| Compound | Space group | Case | Functional | Remark | Result |
|---|---|---|---|---|---|
| calcium vanadium oxide (Ca₅VO₆) | C2/m, No. 12 | +1% uniaxial strain along [010] | PBEsol | not the ground state | frequency of the lowest Γ-point optical mode (negative values denote imaginary frequencies) 185.0 cm-1 |
| zinc magnesium platinum antimonide (ZnMgPtSb) | F4̄3m, No. 216 | - | PET-OMAD-S (machine-learned potential) | - | frequency of the lowest Γ-point optical mode (negative values denote imaginary frequencies) 46.87 cm-1 |
| K6OPo2 | P-3m1 | - | PET-MAD-S 1.6 (machine-learned potential) | - | frequency of the lowest Γ-point optical mode (negative values denote imaginary frequencies) 48.67 cm-1 |
| intermetallic Mg₂YPt₂ | I4/mmm, No. 139 | - | HISS | - | frequency of the lowest Γ-point optical mode (negative values denote imaginary frequencies) 84.79 cm-1 |
| manganese aluminum germanide (Mn₂AlGe) | I4mm, No. 107 | +1% uniaxial strain along [110] | SevenNet-l3i5 (machine-learned potential) | - | frequency of the lowest Γ-point optical mode (negative values denote imaginary frequencies) 75.10 cm-1 |
| intermetallic SrPt₂Al | R3̄m, No. 166 | - | PET-MAD-S 1.6 (machine-learned potential) | - | frequency of the lowest Γ-point optical mode (negative values denote imaginary frequencies) 84.48 cm-1 |
| In₃Ga₃SSe₅ | Cm, No. 8 | +1.5% biaxial strain in the (001) plane | rVV10 | - | frequency of the lowest Γ-point optical mode (negative values denote imaginary frequencies) 41.89 cm-1 |
| SrMn₂NAs | Cmcm, No. 63 | - | r2SCAN | - | frequency of the lowest Γ-point optical mode (negative values denote imaginary frequencies) 110.2 cm-1 |
| NbPtAl2 | P4/mmm | +1.5% uniaxial strain along [001], other dimensions held | r2SCAN | - | frequency of the lowest Γ-point optical mode (negative values denote imaginary frequencies) 92.23 cm-1 |
| intermetallic Pd₅Ag₃ | Cmmm, No. 65 | +1.6% uniaxial strain along [010], other dimensions held | PBEsol | - | frequency of the lowest Γ-point optical mode (negative values denote imaginary frequencies) 91.06 cm-1 |
| In5Al2P7 | R3m | - | PET-OMat-S (machine-learned potential) | - | frequency of the lowest Γ-point optical mode (negative values denote imaginary frequencies) 32.88 cm-1; orientation-averaged phonon thermal conductivity at 300 K 26.61 W/mK; lattice thermal conductivity perpendicular to the c axis at 300 K 28.98 W/mK; lattice thermal conductivity in the c direction at 300 K 21.88 W/mK; average lattice thermal conductivity of the isotopically pure crystal at 300 K 26.70 W/mK |
| gallium germanide (GaGe₅) | P6̄m2, No. 187 | - | SevenNet-l3i5 (machine-learned potential) | - | frequency of the lowest Γ-point optical mode (negative values denote imaginary frequencies) -43.98 cm-1 |